Calculated properties

According to r2SCAN+rVV10, the band of the O-H stretch of OH bonded to Hf (the 2nd highest in wavenumber of 3 such; one mode per cell) at the reacting site before the step Hf-O-H* + TiCl4 → Hf-O-TiCl3* + HCl (earlier: HfCl4 binds at O-H and loses Cl as HCl, then H2O replaces the grafted group's Cl with OH, releasing HCl (three times)) on (101) surface of α-cristobalite SiO2 with 4.9 Q³ silanols/nm² (simulation cell of 1.6 nm²) (remark: such values missed their lab check in r2SCAN+rVV10) has a vibrational frequency in the harmonic approximation of 3852 cm-1, a Morse-estimated fundamental ν_01 of 3667 cm-1 and a harmonic frequency of the deuterated isotopologue (D replacing H) of 2806 cm-1.
At the PBEsol ΔSCF on r2SCAN+rVV10 geometries level, an O atom (in C2H3O2; bonded to C, and to Zn of the surface; one of 2 alike) of reacted acetic acid (split into C2H3O2 (on Zn) and H (on F)) on fluorinated wurtzite ZnO(0001), with 5.6 bridging F per nm² (surface coverage 0.92 nm⁻²) (remark: its lab check passed, but had no case like this; the slab has an unscreened polarization field; the slab's own field lowers the top's lines by roughly 0.2 eV against the substrate's; other products may be lower) shows an O 1s binding energy (referenced to the vacuum level of the adsorbate-free surface, calibrated to one measured line) of 537.25 eV and a binding energy offset of the oxygen 1s photoemission peak from the substrate's own peak of 1.10 eV.